crystal & symmetry & system & method & e²qQ/h of ²⁷Al [MHz] & asymmetry parameter η & ∫(ρ↑ − ρ↓) dV over the atom's Voronoi cell [electrons] & s-projected spin magnetization within the atom's PAW sphere [electrons] & l = 1 component of the spin population in the atom's PAW sphere [electrons] & atomic d spin population ρ_d (PAW sphere) [electrons] \\
\hline
wurtzite aluminum nitride & P63mc & lithium–titanium complex (LiAl–TiAl), charge 0, spin 1/2, about Cs symmetry, nucleus: Al with 4 N at 1.87 to 1.90 Å, 1.89 Å from the atom with the most spin & HSE06 & 4.52 & 0.23 & -0.001 & -0.003 & -0.005 & 0.004 \\